DFT results

crystal & symmetry & system & theory & remark & result \\
\hline
(1 0 0) ordered Cd$_{0.25}$Zn$_{0.75}$O surface & I$\bar{4}$2m, #121 & thickness t = 11.7 Å & HSE06 & - & specific surface energy 1.98 J/m^2 \\
(0 1 0) Ag$_2$CdSiS$_3$Se surface & Cm, #8 & thickness t = 3.9 Å & WC & - & calculated lowest direct band-gap energy E$_{dir}$ 2.149 eV \\
Mg4In3 & P63/m & (0001) surface, 5.3 Å film & r²SCAN & - & mean nearest-neighbour (NN) spacing 3.044 Å; geometric slab thickness excluding atomic radii 2.799 Å; closest atom–atom distance 3.034 Å \\
ordered CdSn$_{0.75}$Ge$_{0.25}$As$_2$ & C2, #5 & - & MS-PBEl & - & heat of formation -0.11 eV atom⁻¹ \\
Ta3PdPt2 & P4/mmm & - & PET-MAD-S 1.6 (machine-learned potential) & - & elastic constant C$_{44}$ 118.8 GPa; ν$_H$ 0.303; isotropic aggregate V$_P$ 4.504 km/s; polycrystalline shear wave velocity 2.393 km/s; elastic Debye temperature θ$_D$ 315.0 K \\
TiPt$_7$ & C2/m, #12 & Ta substitutional on Ti (Ta$_\text{Ti}$), 1/4 substitution & optB88-vdW & - & mean density of states in a window of roughly ±0.4 eV centred on E$_F$ 0.837 states/eV per atom \\
HfPt$_2$ & I4/mmm, #139 & - & PET-OMAD-S (machine-learned potential) & - & lowest optical phonon frequency at Γ (imaginary shown as negative) 94.75 cm⁻¹ \\
Ti2WCo9 & R3m & neutral Ti-on-Co antisite (site 2 of 3), 36-atom cell & r²SCAN & - & mean radial displacement of the defect's first coordination shell (positive outward) 0.053 Å; greatest distance moved by any host atom 0.181 Å \\
ordered Hf$_2$TiSi$_{1.5}$Ge$_{0.5}$ & Cm, #8 & - & r²SCAN & - & density 9.133 g cm⁻³; mean nearest-neighbour (NN) spacing 2.541 Å; a 10.89 Å; b-axis lattice constant 3.765 Å; c-axis lattice parameter 9.722 Å; lattice parameter β (conventional cell) 118.2 degrees \\
(11$\bar{2}$0) HgSnS surface & P3m1, #156 & thickness t = 9.9 Å & PBEsol & - & ionization potential (IP) 4.43 eV \\
RbFeO6I & P312 & neutral Ar interstitial, 27-atom cell & HLE16 & - & total spin magnetic moment of the cell 12.01 Bohr magnetons; maximum atom-resolved spin moment 3.476 Bohr magnetons \\
Ti2NbTe6 & C2/m & - & LDA & doubtful: it includes the strain energy of another functional's geometry & heat of formation -0.59 eV atom⁻¹ \\
(11$\bar{2}$0) ordered Sc$_{0.5}$In$_{0.5}$N surface & P3m1, #156 & thickness t = 7.1 Å & r²SCAN & - & electron affinity χ 3.27 eV \\
IrPdGe2 & Pmn21 & - & PBEsol & - & mean atomic volume 15.5 Å³/atom \\
ScTaO$_4$ (scandium tantalate) & Pmn2$_1$, #31 & (1 0 0) slab, thickness t = 5.9 Å & HISS+SOC & - & calculated lowest direct band-gap energy E$_{dir}$ 6.536 eV \\
CdHg$_2$S$_3$ & Cmc2$_1$, #36 & - & PET-MAD-S 1.6 (machine-learned potential) & - & mean atomic volume 25.9 Å³/atom \\
BaMnCoP$_2$ & I$\bar{4}$m2, #119 & - & PBEsol & - & compression modulus 97 GPa \\
Mg5HfAu6 & C2/m & (100) surface, 20.9 Å film & PBEsol & - & WF 4.15 eV \\
Cd3Zn3SSe5 & P1 & neutral Se vacancy (site 2 of 5), 24-atom cell, from the pure elements & WC & doubtful: it includes the strain energy of another functional's geometry & formation enthalpy 3.15 eV \\
InGa3Al4Se8 & P3m1 & neutral Ga-on-Se antisite (site 5 of 8), 48-atom cell, from the pure elements & MACE-MPA-0 (machine-learned potential) & doubtful: it includes the strain energy of another functional's geometry & formation enthalpy 2.36 eV \\
CaPb$_2$Br$_6$ & - & neutral Pb-on-Br antisite (Pb$_\text{Br}$) (next to 3 Pb) in a sheet, cell size N$_{atoms}$ = 27 & r2SCAN+rVV10 & - & total spin magnetic moment of the cell 1 Bohr magnetons; maximum atom-resolved spin moment 0.332 Bohr magnetons \\
(0 1 0) LaCO surface & C2/m, #12 & thickness t = 7.9 Å & HSE06+D3(BJ) & - & electron affinity χ 1.17 eV \\
fluorite-type PtIn$_2$ & - & Hf substitutional on In (Hf$_\text{In}$), 1/16 substitution & r2SCAN+SOC & - & mean density of states in a window of roughly ±0.4 eV centred on E$_F$ 0.438 states/eV per atom \\
SrSO$_3$ (strontium sulfite) & P2$_1$/m, #11 & (0 1 0) slab, thickness t = 7.9 Å & PBEsol & - & electron affinity χ 1.77 eV \\
Hg2Mo2Ni3Ir & I4mm & - & PBEsol & - & isotropic aggregate V$_P$ 4.600 km/s; polycrystalline shear wave velocity 2.287 km/s; elastic Debye temperature θ$_D$ 314.5 K \\
(11$\bar{2}$0) LaYO$_2$ surface & R$\bar{3}$m, #166 & thickness t = 13.4 Å & rVV10 & doubtful: it includes the strain energy of another functional's geometry & specific surface energy 0.99 J/m^2 \\
ScZrCoSi2 & C2/m & - & MACE-MPA-0 (machine-learned potential) & without LO-TO splitting & maximum zone-center phonon frequency (no LO-TO splitting) 401 cm⁻¹ \\
Pt$_3$Cu$_5$ & Cmmm, #65 & - & r²SCAN & - & mean density of states in a window of roughly ±0.4 eV centred on E$_F$ 0.646 states/eV per atom \\
WRu$_3$Ge$_4$ & R3, #146 & neutral Ge-on-W antisite (Ge$_\text{W}$), 32-atom cell, μ$_i$ = μ$_i$(pure element) & AM05 & doubtful: it includes the strain energy of another functional's geometry & formation enthalpy 1.01 eV \\
CsAsH & C2/m & (010) surface, 8.5 Å film & r²SCAN & - & specific surface energy 0.40 J/m^2 \\
Mg$_2$CuAs$_2$O$_8$ & P$\bar{1}$, #2 & - & r2SCAN+D3(BJ)-ATM & doubtful & hole effective mass (harmonic mean over directions) 3.387 m_0 \\
La$_4$YSe$_5$ & I4/mmm, #139 & Te substitutional on Se (Te$_\text{Se}$) (next to 6 La), 1/25 substitution & mBEEF & - & mean density of states in a window of roughly ±0.4 eV centred on E$_F$ 0.604 states/eV per atom \\